First-principles data

We ran r2SCAN+rVV10 on Cs2GeS3 (C2/m) and found that its mean atoms-in-molecules (AIM) basin volume for Cs is 38.9 Å3, its mean atoms-in-molecules (AIM) basin volume for Ge is 13.3 Å3 and its mean atoms-in-molecules (AIM) basin volume for S is 36.0 Å3.
When Cs$_2$GeS$_4$ (C2/m) is calculated with r2SCAN+rVV10, the mean atoms-in-molecules (AIM) basin volume for Cs is 38.2 Å3, the mean atoms-in-molecules (AIM) basin volume for Ge is 13.3 Å3 and the mean atoms-in-molecules (AIM) basin volume for S is 32.5 Å3.
We ran r2SCAN on SrZn2 (Imma) and found that its mean atoms-in-molecules (AIM) basin volume for Sr is 20.3 Å3 and its mean atoms-in-molecules (AIM) basin volume for Zn is 24.8 Å3.
We ran r2SCAN on La$_4$CoSnSb (Cmcm) and found that its mean atoms-in-molecules (AIM) basin volume for La is 25.6 Å3, its mean atoms-in-molecules (AIM) basin volume for Co is 20.0 Å3, its mean atoms-in-molecules (AIM) basin volume for Sn is 49.6 Å3 and its mean atoms-in-molecules (AIM) basin volume for Sb is 48.5 Å3.
When ordered Cs$_{1.5}$K$_{0.5}$ZnH$_4$ (P-3m1) is calculated with r2SCAN, the mean atoms-in-molecules (AIM) basin volume for Cs is 40.0 Å3, the mean atoms-in-molecules (AIM) basin volume for K is 21.6 Å3, the mean atoms-in-molecules (AIM) basin volume for Zn is 17.6 Å3 and the mean atoms-in-molecules (AIM) basin volume for H is 14.0 Å3.
We ran r2SCAN on MgHfRhIn (P4mm) and found that its mean atoms-in-molecules (AIM) basin volume for Mg is 6.2 Å3, its mean atoms-in-molecules (AIM) basin volume for Hf is 15.0 Å3, its mean atoms-in-molecules (AIM) basin volume for Rh is 25.7 Å3 and its mean atoms-in-molecules (AIM) basin volume for In is 28.6 Å3.
We ran r2SCAN on CoNiPd$_2$ (P-1) and found that its mean atoms-in-molecules (AIM) basin volume for Co is 10.7 Å3, its mean atoms-in-molecules (AIM) basin volume for Ni is 11.0 Å3 and its mean atoms-in-molecules (AIM) basin volume for Pd is 15.3 Å3.
We ran r2SCAN+U on K$_2$SrMnF$_6$ (P2$_1$/c) and found that its mean atoms-in-molecules (AIM) basin volume for K is 19.6 Å3, its mean atoms-in-molecules (AIM) basin volume for Sr is 16.7 Å3, its mean atoms-in-molecules (AIM) basin volume for Mn is 10.0 Å3 and its mean atoms-in-molecules (AIM) basin volume for F is 16.9 Å3.
When KGaCr$_2$O$_8$ (C2/m) is calculated with r2SCAN, the mean atoms-in-molecules (AIM) basin volume for K is 19.9 Å3, the mean atoms-in-molecules (AIM) basin volume for Ga is 6.8 Å3, the mean atoms-in-molecules (AIM) basin volume for Cr is 7.2 Å3 and the mean atoms-in-molecules (AIM) basin volume for O is 16.3 Å3.
We ran r2SCAN on Co$_3$NiRh$_4$ (I4/mmm) and found that its mean atoms-in-molecules (AIM) basin volume for Co is 10.4 Å3, its mean atoms-in-molecules (AIM) basin volume for Ni is 10.6 Å3 and its mean atoms-in-molecules (AIM) basin volume for Rh is 14.9 Å3.
We ran r2SCAN+rVV10 on Ca$_3$PdSb$_3$ (C2/m) and found that its mean atoms-in-molecules (AIM) basin volume for Ca is 14.9 Å3, its mean atoms-in-molecules (AIM) basin volume for Pd is 24.6 Å3 and its mean atoms-in-molecules (AIM) basin volume for Sb is 38.8 Å3.
When Ca$_4$Pt$_3$Au (P4/mmm) is calculated with r2SCAN, the mean atoms-in-molecules (AIM) basin volume for Ca is 12.8 Å3, the mean atoms-in-molecules (AIM) basin volume for Pt is 30.4 Å3 and the mean atoms-in-molecules (AIM) basin volume for Au is 29.6 Å3.
When Zr$_5$AgIn$_4$ (P4/mmm) is calculated with r2SCAN, the mean atoms-in-molecules (AIM) basin volume for Zr is 18.0 Å3, the mean atoms-in-molecules (AIM) basin volume for Ag is 23.1 Å3 and the mean atoms-in-molecules (AIM) basin volume for In is 25.4 Å3.
We ran r2SCAN on La$_2$SiN$_3$ (Cmce) and found that its mean atoms-in-molecules (AIM) basin volume for La is 20.1 Å3, its mean atoms-in-molecules (AIM) basin volume for Si is 3.3 Å3 and its mean atoms-in-molecules (AIM) basin volume for N is 15.4 Å3.
When YSc$_2$Hf (C2/m) is calculated with r2SCAN, the mean atoms-in-molecules (AIM) basin volume for Y is 29.6 Å3, the mean atoms-in-molecules (AIM) basin volume for Sc is 18.1 Å3 and the mean atoms-in-molecules (AIM) basin volume for Hf is 39.7 Å3.
When La$_4$BiAs$_2$ (Cmcm) is calculated with r2SCAN+rVV10, the mean atoms-in-molecules (AIM) basin volume for La is 27.4 Å3, the mean atoms-in-molecules (AIM) basin volume for Bi is 49.1 Å3 and the mean atoms-in-molecules (AIM) basin volume for As is 35.8 Å3.
When Eu$_2$CdAs$_2$ (Cmc2$_1$) is calculated with r2SCAN+rVV10, the mean atoms-in-molecules (AIM) basin volume for Eu is 21.7 Å3, the mean atoms-in-molecules (AIM) basin volume for Cd is 21.7 Å3 and the mean atoms-in-molecules (AIM) basin volume for As is 34.0 Å3.
We ran r2SCAN on La2YSnO (No. 123) and found that its mean atoms-in-molecules (AIM) basin volume for La is 24.8 Å3, its mean atoms-in-molecules (AIM) basin volume for Y is 19.0 Å3, its mean atoms-in-molecules (AIM) basin volume for Sn is 42.4 Å3 and its mean atoms-in-molecules (AIM) basin volume for O is 12.6 Å3.
When Fe3Rh4Ir (Pmma) is calculated with r2SCAN, the mean atoms-in-molecules (AIM) basin volume for Fe is 10.2 Å3, the mean atoms-in-molecules (AIM) basin volume for Rh is 15.0 Å3 and the mean atoms-in-molecules (AIM) basin volume for Ir is 16.0 Å3.
We ran r2SCAN on Sr2Ag(AsO4)2 (C2/m) and found that its mean atoms-in-molecules (AIM) basin volume for Ag is 20.2 Å3, its mean atoms-in-molecules (AIM) basin volume for Sr is 17.6 Å3, its mean atoms-in-molecules (AIM) basin volume for As is 7.8 Å3 and its mean atoms-in-molecules (AIM) basin volume for O is 16.3 Å3.
When ScCu$_8$ (I4/mmm) is calculated with r2SCAN, the mean atoms-in-molecules (AIM) basin volume for Sc is 9.8 Å3 and the mean atoms-in-molecules (AIM) basin volume for Cu is 12.9 Å3.
We ran r2SCAN on Ca$_2$Mg(CO$_3$)$_3$ (P31c) and found that its mean atoms-in-molecules (AIM) basin volume for Ca is 12.2 Å3, its mean atoms-in-molecules (AIM) basin volume for Mg is 4.7 Å3, its mean atoms-in-molecules (AIM) basin volume for C is 3.0 Å3 and its mean atoms-in-molecules (AIM) basin volume for O is 14.5 Å3.
When K$_3$NpO$_2$F$_5$ (I4$_1$/a) is calculated with r2SCAN+U, the mean atoms-in-molecules (AIM) basin volume for K is 19.4 Å3, the mean atoms-in-molecules (AIM) basin volume for Np is 13.6 Å3, the mean atoms-in-molecules (AIM) basin volume for O is 18.2 Å3 and the mean atoms-in-molecules (AIM) basin volume for F is 15.6 Å3.
When RaSrCaSeO$_6$ (F-43m) is calculated with r2SCAN, the mean atoms-in-molecules (AIM) basin volume for Ra is 23.6 Å3, the mean atoms-in-molecules (AIM) basin volume for Sr is 17.5 Å3, the mean atoms-in-molecules (AIM) basin volume for Ca is 10.8 Å3, the mean atoms-in-molecules (AIM) basin volume for Se is 6.3 Å3 and the mean atoms-in-molecules (AIM) basin volume for O is 13.1 Å3.
We ran r2SCAN+rVV10 on C$_{12}$H$_5$Cl$_5$ (P-1) and found that its mean atoms-in-molecules (AIM) basin volume for C is 9.9 Å3, its mean atoms-in-molecules (AIM) basin volume for H is 6.3 Å3 and its mean atoms-in-molecules (AIM) basin volume for Cl is 29.5 Å3.
When LaMn$_4$Al$_8$ (I4/mmm) is calculated with r2SCAN, the mean atoms-in-molecules (AIM) basin volume for La is 21.2 Å3, the mean atoms-in-molecules (AIM) basin volume for Mn is 17.6 Å3 and the mean atoms-in-molecules (AIM) basin volume for Al is 14.9 Å3.
When KCeGeS4 (P21) is calculated with r2SCAN+rVV10, the mean atoms-in-molecules (AIM) basin volume for K is 21.6 Å3, the mean atoms-in-molecules (AIM) basin volume for Ce is 20.3 Å3, the mean atoms-in-molecules (AIM) basin volume for Ge is 12.2 Å3 and the mean atoms-in-molecules (AIM) basin volume for S is 31.8 Å3.
We ran r2SCAN on V$_2$Pd$_3$Au$_2$ (P-1) and found that its mean atoms-in-molecules (AIM) basin volume for V is 11.4 Å3, its mean atoms-in-molecules (AIM) basin volume for Pd is 16.4 Å3 and its mean atoms-in-molecules (AIM) basin volume for Au is 17.9 Å3.
When Zr$_5$Si$_2$Bi$_2$ (Cmce) is calculated with r2SCAN, the mean atoms-in-molecules (AIM) basin volume for Zr is 16.4 Å3, the mean atoms-in-molecules (AIM) basin volume for Si is 22.8 Å3 and the mean atoms-in-molecules (AIM) basin volume for Bi is 33.7 Å3.
We ran r2SCAN on TiRh (Cmcm) and found that its mean atoms-in-molecules (AIM) basin volume for Ti is 9.6 Å3 and its mean atoms-in-molecules (AIM) basin volume for Rh is 20.5 Å3.
We ran r2SCAN on SrCuAs$_2$ (I4/mmm) and found that its mean atoms-in-molecules (AIM) basin volume for Sr is 18.9 Å3, its mean atoms-in-molecules (AIM) basin volume for Cu is 13.4 Å3 and its mean atoms-in-molecules (AIM) basin volume for As is 27.1 Å3.
When Pb2CdPtO6 (Cmmm) is calculated with r2SCAN, the mean atoms-in-molecules (AIM) basin volume for Pb is 14.8 Å3, the mean atoms-in-molecules (AIM) basin volume for Cd is 15.0 Å3, the mean atoms-in-molecules (AIM) basin volume for Pt is 19.0 Å3 and the mean atoms-in-molecules (AIM) basin volume for O is 12.7 Å3.